Calculated properties

| formula | system | functional | remark | thermochemical onset at 0 K [eV] |
|---|---|---|---|---|
| gas-phase DEA channel Cr(C2H4)(CO)5 + e⁻ → Cr(C2H4)(CO)4⁻ + CO | - | PBE0-D3(BJ)//ωB97X-D3(BJ) | not checked against measurements | -0.17 |
| the gas-phase ion-pair formation e⁻ + Me2S2 → SMe⁺ (rearranged) + SMe⁻ + e⁻ | parent molecule: dimethyl disulfide | PBE0-D3(BJ)//ωB97X-D3(BJ) | not checked against measurements | 9.02 |
| the gas-phase dissociative electron attachment e⁻ + WCl5(OtBu) → WCl4(OtBu)⁻ + Cl | - | r2SCAN-D4//ωB97X-D3(BJ) | not checked against measurements | 0.21 |
| gas-phase dissociative ionization e⁻ + Sb(SMe)3 → Sb(SMe)2 + SMe⁺ (rearranged) + 2 e⁻ | - | r2SCAN-D4//ωB97X-D3(BJ) | not checked against measurements | 10.33 |
| gas-phase dissociative electron attachment e⁻ + Mg(SiMe3)Cl → MgCl⁻ + SiMe3 | - | B2GP-PLYP-D3(BJ)//ωB97X-D3(BJ) | not checked against measurements | 0.90 |
| gas-phase ion-pair formation e⁻ + Fe(chd)(CO)3 → Fe(chd)(CO)2⁻ + CO⁺ + e⁻ | chd: 1,3-cyclohexadiene | r2SCAN-D4//ωB97X-D3(BJ) | not checked against measurements; the double hybrid and the other functionals disagree | 14.24 |
| gas-phase DEA channel SnCl4(OH2) + e⁻ → SnCl4⁻ + H2O | - | CCSD(T)//ωB97X-D3(BJ) | not checked against measurements | -2.11 |
| gas-phase ion-pair formation e⁻ + LaH(tBu)2 → La(tBu)2⁺ + H⁻ + e⁻ | - | B2GP-PLYP-D3(BJ)//ωB97X-D3(BJ) | not checked against measurements | 6.80 |
| formation of Cl⁻ and neutral TiCl3(py) by DEA to TiCl4(py) in the gas phase | py: pyridine | B2GP-PLYP-D3(BJ)//ωB97X-D3(BJ) | not checked against measurements | -0.29 |
| gas-phase ion-pair formation e⁻ + Sb(OH)(OiPr)2 → Sb(OH)(OiPr)⁻ + OiPr⁺ (rearranged) + e⁻ | - | ωB97M-V//ωB97X-D3(BJ) | not checked against measurements | 7.73 |
| gas-phase dissociative electron attachment e⁻ + ScH(OiPr)2 → Sc(OiPr)2⁻ + H | - | r2SCAN-D4//ωB97X-D3(BJ) | not checked against measurements | 2.43 |
| gas-phase DEA channel Co(CF3)(CO)4 + e⁻ → Co(CF3)(CO)3⁻ + CO | - | ωB97M-V//ωB97X-D3(BJ) | not checked against measurements; the double hybrid and the other functionals disagree | -0.97 |
| gas-phase dissociative electron attachment e⁻ + Se(NHMe)(NEtMe) → Se(NEtMe)⁻ + NHMe | - | ωB97M-V//ωB97X-D3(BJ) | not checked against measurements | 0.55 |
| gas-phase dissociative electron attachment e⁻ + BMe2(NHtBu) → BMe2⁻ + NHtBu | - | CCSD(T)//ωB97X-D3(BJ) | not checked against measurements | 5.38 |
| the gas-phase dissociative ionization e⁻ + LaCl3(thf) → LaCl3⁺ + THF + 2 e⁻ | thf: tetrahydrofuran | PBE0-D3(BJ)//ωB97X-D3(BJ) | not checked against measurements | 11.27 |
| O2CH-loss channel giving rearranged [Cu(O2CH)]⁻ in gas-phase DEA to Cu(O2CH)2 | - | CCSD(T)//ωB97X-D3(BJ) | not checked against measurements | 2.56 |
| gas-phase dissociative ionization e⁻ + Co(EtCp)F → Co(EtCp)⁺ + F + 2 e⁻ | - | PBE0-D3(BJ)//ωB97X-D3(BJ) | not checked against measurements | 11.75 |
| the gas-phase dissociative ionization e⁻ + SeH(NEt2) → SeH⁺ + NEt2 + 2 e⁻ | - | ωB97M-V//ωB97X-D3(BJ) | not checked against measurements | 11.72 |
| gas-phase ion-pair formation e⁻ + ScCp2(SiH3) → ScCp2⁺ + SiH3⁻ + e⁻ | - | r2SCAN-D4//ωB97X-D3(BJ) | not checked against measurements | 6.24 |
| electron-impact ion-pair formation from gas-phase Cr(CO)5(OH2) producing Cr(CO)5⁻ and H2O⁺ | - | PBE0-D3(BJ)//ωB97X-D3(BJ) | not checked against measurements | 10.92 |
| gas-phase ion-pair formation e⁻ + BH(iPr)2 → B(iPr)2⁺ + H⁻ + e⁻ | - | ωB97M-V//ωB97X-D3(BJ) | not checked against measurements | 9.27 |
| the gas-phase dissociative ionization e⁻ + TeCl(OtBu) → Te(OtBu) + Cl⁺ + 2 e⁻ | - | B2GP-PLYP-D3(BJ)//ωB97X-D3(BJ) | not checked against measurements | 15.57 |
| gas-phase ion-pair formation e⁻ + AsH(NEt2)2 → As(NEt2)2⁺ + H⁻ + e⁻ | - | ωB97M-V//ωB97X-D3(BJ) | not checked against measurements | 7.73 |
| gas-phase dissociative ionization e⁻ + MgCp2(NH3) → MgCp(NH3)⁺ + Cp + 2 e⁻ | - | r2SCAN-D4//ωB97X-D3(BJ) | not checked against measurements | 8.01 |
| gas-phase dissociative ionization e⁻ + AlMe2(SMe) → AlMe2 + SMe⁺ (rearranged) + 2 e⁻ | - | CCSD(T)//ωB97X-D3(BJ) | not checked against measurements | 11.85 |
| gas-phase dissociative ionization e⁻ + CoCp(PH3) → Co(PH3) + Cp⁺ + 2 e⁻ | - | CCSD(T)//ωB97X-D3(BJ) | not checked against measurements; some of this molecule's thresholds have a large triples correction; a ground state's spin is unsure | 12.83 |
| gas-phase dissociative electron attachment e⁻ + AlMe3(AsH3) → AlMe2(AsH3)⁻ (as loosely held pieces) + CH3 | - | ωB97M-V//ωB97X-D3(BJ) | not checked against measurements | 2.87 |
| gas-phase dissociative electron attachment e⁻ + MgCp(NHtBu) → Mg(NHtBu) + Cp⁻ | - | PBE0-D3(BJ)//ωB97X-D3(BJ) | not checked against measurements | 1.73 |
| gas-phase dissociative ionization e⁻ + SiMe3(hfac) → SiMe3 + hfac⁺ (rearranged) + 2 e⁻ | hfac: hexafluoroacetylacetonato | r2SCAN-D4//ωB97X-D3(BJ) | not checked against measurements | 14.42 |
| gas-phase dissociative ionization e⁻ + TeMe(SMe) → TeMe + SMe⁺ (rearranged) + 2 e⁻ | - | PBE0-D3(BJ)//ωB97X-D3(BJ) | not checked against measurements | 10.16 |
| gas-phase dissociative ionization PtF(acac) + e⁻ → PtF + acac⁺ (rearranged) + 2 e⁻ | acac: acetylacetonato | r2SCAN-D4//ωB97X-D3(BJ) | not checked against measurements | 12.60 |
| the gas-phase dissociative ionization e⁻ + BPhCl2 → BPhCl + Cl⁺ + 2 e⁻ | - | B2GP-PLYP-D3(BJ)//ωB97X-D3(BJ) | not checked against measurements | 18.06 |